Simulation summary

We ran PBE on GaTaO4 (#5) (remark: doubtful: it includes the strain energy of another functional's geometry) and found that its E − E(P3121 ordering) is -6.799 meV atom⁻¹.